Compound; Space group; System; Theory; Remark; Result
niobium boride (NbB2); No. 191; Co on the Nb site (Co_Nb); r2SCAN; -; "Bader charge of Co 0.27 e; magnetic moment of Co 0.0 μB; relaxation volume -1.5 Å³; shortest Co-B distance 2.04 Å"
reaction La(NH2)3(g) → La(NH2)2(g) + NH2(g); -; -; ωB97M-V//ωB97X-D3(BJ); not checked against measurements; bond dissociation energy at 0 K 4.11 eV
the gas-phase dissociation HI → I + H; -; -; CCSD(T)//ωB97X-D3(BJ); not checked against measurements; bond dissociation energy at 0 K 2.96 eV
amorphous Ga-Zn oxide (Ga:Zn = 5:1); -; "Ga atom (neighbours O at 1.87, 1.87, 1.94 and 1.95 Å; H at 1.68 Å; nearest metal Ga at 2.83 Å; 1.68 Å from the defect) at an O vacancy holding two H (charge 0; as two H on metals; the missing O was bonded to 2 Ga and 2 Zn; nearest metals Zn at 1.8 Å, Ga at 2.0 Å, Ga at 2.1 Å, Zn at 2.3 Å and Ga at 3.3 Å)"; HSE06 on r2SCAN geometries; "such values missed their lab check; a learned potential made the glass"; "quadrupole coupling C_Q of ⁷¹Ga 14.7 MHz; field-gradient asymmetry η 0.47"